crystal, symmetry, theory, result
Ba3ScBi3, #14, r2SCAN+rVV10, per-atom electron population of the occupied Bi(6p) states 4.7; Bi 6p-band center vs. VBM (occupied states) -0.98 eV
K3SrPu2O9, #8, r2SCAN+U, average Bader volume of K 19.2 Å3; average Bader volume of Sr 16.4 Å3; average Bader volume of Pu 13.6 Å3; average Bader volume of O 15.9 Å3
C8H20Cl2N2O3Pt, #2, r2SCAN+rVV10, shortest Pt–Cl distance 2.31 Å
MgFeO(PO4), #9, r2SCAN+U, elastic stiffness constant C46 -1.7 GPa
Cr3FeRh4, #139, r2SCAN, elastic stiffness constant C11 282 GPa; elastic stiffness constant C12 124 GPa; elastic stiffness constant C13 159 GPa; elastic stiffness constant C33 282 GPa; elastic stiffness constant C44 153 GPa; elastic stiffness constant C66 151 GPa
Tl3WI2Br6, #2, r2SCAN+U+rVV10, E_form -0.61 eV atom⁻¹
BaSbO2F, Cmcm, r2SCAN shifted to the HSE06 gap, direct-transition absorption onset at α = 1 × 10⁴ cm⁻¹ 4.90 eV; calculated E_onset − Eg 0.90 eV; direct-transition absorption onset at α = 10 × 10⁴ cm⁻¹ 5.21 eV; direct contribution to the absorption coefficient at 589 nm 0.00 per μm; photovoltaic efficiency limit of a 0.5 μm film from direct optical transitions 0.0 %
MgOs2O6, #136, r2SCAN, spacing between the uppermost valence band and the next one of like spin 0.00 eV
Gd3NpO4Br4, Amm2, r2SCAN+rVV10, hole eff. mass (b direction) 45 mₑ
α-Ga2O3, R-3c, r2SCAN, hole effective mass in the ab plane 2.0 mₑ; hole effective mass along the c axis 1.9 mₑ
C18H18O2, #2, r2SCAN+rVV10 shifted to the HSE06 gap, direct-transition absorption onset at α = 1 × 10⁴ cm⁻¹ 4.66 eV; calculated E_onset − Eg 0.23 eV; direct-transition absorption onset at α = 10 × 10⁴ cm⁻¹ 4.90 eV; direct contribution to the absorption coefficient at 589 nm 0.00 per μm; photovoltaic efficiency limit of a 0.5 μm film from direct optical transitions 0.0 %
NdP3O9·3H2O, #174, r2SCAN, in-plane (ab) electron effective mass 0.53 mₑ; conduction-band effective mass along c 0.56 mₑ
Li3Ga(BO3)2, #2, r2SCAN, elastic stiffness constant C24 -28.9 GPa; elastic stiffness constant C25 -8.5 GPa; elastic stiffness constant C26 12.7 GPa; elastic stiffness constant C34 -38.6 GPa; elastic stiffness constant C35 0.6 GPa; elastic stiffness constant C36 0.6 GPa
Au2ZrSn, #123, r2SCAN, reflectivity (450 nm) 47 %; reflectivity (550 nm) 52 %; reflectivity (633 nm) 51 %; reflectivity (650 nm) 51 %
Ba3PdSn2O9, P-3m1, HSE06, calculated electronic band gap 1.76 eV
Gd3Pd7P4, C2/m, r2SCAN, average Gd Bader charge 1.67 e; average Pd Bader charge -0.32 e; average P Bader charge -0.69 e